{"formula": "MgPd2Zn", "sg": "I4/mmm", "case": "neutral N interstitial, 32-atom cell, from the pure elements", "xc": "hybrid DFT (HSE06)", "remark": "doubtful: it includes the strain energy of another functional's geometry", "ΔEf [eV]": 2.30}
{"formula": "Hf3TaS7Se", "sg": "P3m1", "case": "Cl_S defect (site 4 of 7), 1 of 28 replaced", "xc": "r²SCAN+D3(BJ)", "substitution energy E_sub [eV]": -0.70}
{"formula": "Hf2TiIrO8", "case": "thin (010)-oriented layer, ~10 Å thick ({110} of the parent tetragonal lattice)", "xc": "hybrid DFT (HSE06)", "magnetic moment per atom [μB/atom]": 0.08}
{"formula": "YRhPt2", "sg": "P4/mmm", "case": "Y_i (q = 0) defect, supercell size: 32 atoms, reference: pure elements", "xc": "hybrid DFT (HSE06)", "remark": "doubtful: it includes the strain energy of another functional's geometry", "ΔEf [eV]": 1.64}
{"formula": "Si3Ge2Sn(010)", "sg": "Cm", "case": "6.0 Å slab, dangling bonds saturated with H", "xc": "DFT (PBEsol)", "ionization potential [eV]": 4.66}
{"formula": "Ba4Sr2AlGaO2", "sg": "I4/mmm", "xc": "hybrid DFT (HSE06)", "atomic volume [Å^3/atom]": 30.9}
{"formula": "B20 PtAl", "case": "Fe_Pt defect, 1 of 16 replaced", "xc": "BEEF-vdW", "density of states N(E) averaged over approximately EF ± 0.4 eV [states/eV per atom]": 0.311, "DOS spin polarization near EF [%]": -23.64, "net μ_spin per cell [μ_B]": 2.036, "largest local spin magnetic moment μ_spin [μ_B]": 1.780}
{"formula": "Ca3AuIn3Si2", "sg": "P-62m", "xc": "optB86b-vdW", "density of states N(E) averaged over approximately EF ± 0.4 eV [states/eV per atom]": 0.242}
{"formula": "Y2TeSe(11-20)", "sg": "P63/mmc", "case": "d_slab = 8.2 Å", "xc": "hybrid DFT (HSE06)", "remark": "doubtful: it includes the strain energy of another functional's geometry", "γ_surf [J/m2]": 0.89}
{"formula": "MgCd7Te8", "sg": "Fmm2", "case": "As_Te defect (site 1 of 4), 1 of 24 replaced", "xc": "DFT (PBEsol)", "substitution energy E_sub [eV]": 1.43}
{"formula": "Ti2CSb", "sg": "R-3m", "xc": "DFT (r2SCAN)", "a [angstrom]": 3.234, "unit-cell parameter c [angstrom]": 20.13}
{"formula": "La4Ir2Rh(110)", "sg": "C2/m", "case": "d_slab = 12.2 Å", "xc": "DFT (PBEsol)", "WF [eV]": 2.70}
{"formula": "Mg3Cd2HgS6", "sg": "Cm", "case": "neutral Mg vacancy (site 2 of 3), 36-atom cell, from the pure elements", "xc": "DFT (r2SCAN)", "ΔEf [eV]": 6.30}
{"formula": "Ba3CaF8", "sg": "I4/mmm", "case": "Ca_Ba (q = 0) defect (site 1 of 2), supercell size: 24 atoms, reference: pure elements", "xc": "DFT (PBEsol)", "remark": "doubtful: it relaxed to a cell whose proportions differ from the given one's by over 8%", "ΔEf [eV]": 0.26}
{"formula": "Cu2HgSiS4", "sg": "Pmn21", "case": "Sb substituting for Hg, 1 in 4", "xc": "DFT (PBEsol)", "net μ_spin per cell [μ_B]": 0.926, "largest local spin magnetic moment μ_spin [μ_B]": 0.239}
{"formula": "Ba3Ti2MnO9", "sg": "P-3m1", "case": "V_Ba (q = 0) defect (site 1 of 2), 45-atom simulation cell", "xc": "vdW-DF2", "remark": "doubtful", "net μ_spin per cell [μ_B]": 7.001}